Within r²SCAN, the (1 1 0) face of LiBa2Fe2N3 (space group C2/c) (top layer N, then Fe) is found to have a depth of empty surface states below the conduction band minimum of 0.60 eV and a tensile surface stress τ averaged over in-plane directions of 0.0 N/m.

Within r²SCAN+U, the (0 1 0) face of Ba2MnO3 (space group C2/c) (top layer half a plane of Mn4O2, then 2 O) is found to have a depth of empty surface states below the conduction band minimum of 1.13 eV and a tensile surface stress τ averaged over in-plane directions of 0.8 N/m.

Within r²SCAN, the (0 0 1) face of CuWO3F2 (space group P21/m) (top layer half a plane of Cu, then 2 F) is found to have a depth of empty surface states below the conduction band minimum of 0.75 eV and a tensile surface stress τ averaged over in-plane directions of -0.9 N/m.

Within r²SCAN, the (0 1 0) face of SbOCl (space group P21/c) (top layer Sb, then O) is found to have a depth of empty surface states below the conduction band minimum of 0.26 eV and a tensile surface stress τ averaged over in-plane directions of 0.2 N/m.

The (100) surface of ErO(OH) (space group P21/m) (ending in H over 2 O) was studied in r²SCAN (remark: 4f levels left out), where its depth of empty surface states below the conduction band minimum equals 0.31 eV and its tensile surface stress τ averaged over in-plane directions equals 1.7 N/m.

Within r²SCAN, the (112) surface of Rb2Co3S4 (space group Ibam) (ending in half a plane of Co over RbS) is found to have a depth of empty surface states below the conduction band minimum of 0.16 eV and a tensile surface stress τ averaged over in-plane directions of 0.2 N/m.

The (0 1 0) face of InAl2Sb3 (space group Cc) (top layer InAlSb2, then Al2Sb2) was studied in r²SCAN+rVV10, where its depth of empty surface states below the conduction band minimum equals 0.37 eV and its tensile surface stress τ averaged over in-plane directions equals 0.5 N/m.

The (01-12) face of ilmenite-type MnGeO3 (top layer O, then O and Mn) was studied in r²SCAN+U, where its depth of empty surface states below the conduction band minimum equals 0.16 eV and its tensile surface stress τ averaged over in-plane directions equals 1.1 N/m.

Within r²SCAN, the (0001) face of BaCaCr2O8 (space group P-3m1) (top layer half a plane of Ba, then O) is found to have a depth of empty surface states below the conduction band minimum of 0.25 eV and a tensile surface stress τ averaged over in-plane directions of -0.2 N/m.

Within r²SCAN, the (112) surface of Pd2OCl2 (space group I41/amd) (ending in Cl over half a plane of Pd and PdO) is found to have a depth of empty surface states below the conduction band minimum of 0.61 eV and a tensile surface stress τ averaged over in-plane directions of -0.4 N/m.

The (1 1 1) face of SrCuO2 (space group Cmcm) (top layer O, then Cu) was studied in r²SCAN, where its depth of empty surface states below the conduction band minimum equals 0.48 eV and its tensile surface stress τ averaged over in-plane directions equals 1.3 N/m.

The (110) surface of antifluorite Rb2O (space group Fm-3m) (ending in Rb2O over Rb2O) was studied in r²SCAN+rVV10, where its depth of empty surface states below the conduction band minimum equals 0.57 eV and its tensile surface stress τ averaged over in-plane directions equals 0.5 N/m.

Within r²SCAN, the (10-11) surface of Mg2ZnO3 (space group P-3m1) (ending in half a plane of Zn over O) is found to have a depth of empty surface states below the conduction band minimum of 1.13 eV and a tensile surface stress τ averaged over in-plane directions of 0.7 N/m.

The (1 0 3) face of GeS (space group P4/nmm) (top layer S, then Ge) was studied in r²SCAN+rVV10, where its depth of empty surface states below the conduction band minimum equals 0.22 eV and its tensile surface stress τ averaged over in-plane directions equals 1.6 N/m.

Within r²SCAN+rVV10, the (1 0 0) face of Zn3BeTe4 (space group P-43m) (top layer half a plane of Zn, then 2 Te) is found to have a depth of empty surface states below the conduction band minimum of 0.30 eV and a tensile surface stress τ averaged over in-plane directions of -0.2 N/m.

The (0 1 0) face of La4CuO7 (space group C2/m) (top layer La4CuO7, then La4CuO7) was studied in r²SCAN, where its depth of empty surface states below the conduction band minimum equals 0.20 eV and its tensile surface stress τ averaged over in-plane directions equals 1.1 N/m.

Within r²SCAN, the (0 1 1) face of Ba3B2N4 (space group P212121) (top layer Ba, then N) is found to have a depth of empty surface states below the conduction band minimum of 1.23 eV and a tensile surface stress τ averaged over in-plane directions of -0.4 N/m.

The (100) surface of zinc-blende GaP (space group F-43m) (ending in half a plane of Ga over P) was studied in r²SCAN, where its depth of empty surface states below the conduction band minimum equals 0.60 eV and its tensile surface stress τ averaged over in-plane directions equals -0.1 N/m.

Within r²SCAN+rVV10, the (0 0 1) face of CdBe4Te5 (space group I-4m2) (top layer half a plane of Cd, then Te) is found to have a depth of empty surface states below the conduction band minimum of 0.49 eV and a tensile surface stress τ averaged over in-plane directions of -0.7 N/m.

Within r²SCAN+rVV10, the (01-12) face of Ba3AgUS6 (space group R-3c) (top layer half a plane of BaAg, then S) is found to have a depth of empty surface states below the conduction band minimum of 0.11 eV and a tensile surface stress τ averaged over in-plane directions of -0.1 N/m.

Within r²SCAN+rVV10, the (1 0 0) face of RbBaTaS4 (space group Pnma) (top layer S (out of BaS), then Ba) is found to have a depth of empty surface states below the conduction band minimum of 0.14 eV and a tensile surface stress τ averaged over in-plane directions of 0.2 N/m.

Within r²SCAN, the (0 0 1) face of LiNb13O33 (space group C2/m) (top layer half a plane of LiO2, then Nb) is found to have a depth of empty surface states below the conduction band minimum of 0.48 eV and a tensile surface stress τ averaged over in-plane directions of 1.7 N/m.

Within r²SCAN, the (10-10) face of Ba3InRu2O9 (space group P63/mmc) (top layer half a plane of Ba2In2, then O) is found to have a depth of empty surface states below the conduction band minimum of 0.41 eV and a tensile surface stress τ averaged over in-plane directions of 1.0 N/m.

The (-1 1 2) face of triclinic perovskite BiNiO3 (top layer half a plane of O, then half a plane of O, 2 O and O) was studied in r²SCAN+U, where its depth of empty surface states below the conduction band minimum equals 0.17 eV and its tensile surface stress τ averaged over in-plane directions equals 1.1 N/m.

The (0001) surface of BaTa2V2O11 (space group R-3m) (ending in half a plane of Ba over O) was studied in r²SCAN, where its depth of empty surface states below the conduction band minimum equals 0.10 eV and its tensile surface stress τ averaged over in-plane directions equals 0.2 N/m.

Within r²SCAN+rVV10, the (110) surface of InAl4Sb5 (space group Imm2) (ending in half a plane of In over Sb) is found to have a depth of empty surface states below the conduction band minimum of 0.75 eV and a tensile surface stress τ averaged over in-plane directions of 1.4 N/m.

Within r²SCAN+rVV10, the (1 0 1) face of CrSbSe3 (space group Pnma) (top layer Sb, then half a plane of Se and Se) is found to have a depth of empty surface states below the conduction band minimum of 0.46 eV and a tensile surface stress τ averaged over in-plane directions of 0.3 N/m.

The (0 1 1) face of Na2Pd3O4 (space group Immm) (top layer Pd, then O) was studied in r²SCAN, where its depth of empty surface states below the conduction band minimum equals 0.44 eV and its tensile surface stress τ averaged over in-plane directions equals 2.0 N/m.

The (0 1 0) face of AgNiF3 (space group Cmcm) (top layer Ag, then 2 F) was studied in r²SCAN+U, where its depth of empty surface states below the conduction band minimum equals 0.69 eV and its tensile surface stress τ averaged over in-plane directions equals -1.0 N/m.

Within r²SCAN, the (1 1 -1) face of CuZn3O(PO4)2 (space group C2/m) (top layer O, then O (out of ZnO), Zn (out of ZnO) and P) is found to have a depth of empty surface states below the conduction band minimum of 0.24 eV and a tensile surface stress τ averaged over in-plane directions of 3.2 N/m.

The (10-14) face of Sb2SeS2 (space group R-3m) (top layer Sb, then S) was studied in r²SCAN+rVV10, where its depth of empty surface states below the conduction band minimum equals 0.21 eV and its tensile surface stress τ averaged over in-plane directions equals 0.1 N/m.

Within r²SCAN+U, the (1 0 0) face of AgVP2O7 (space group P21/c) (top layer O, then O and P) is found to have a depth of empty surface states below the conduction band minimum of 0.18 eV and a tensile surface stress τ averaged over in-plane directions of 0.8 N/m.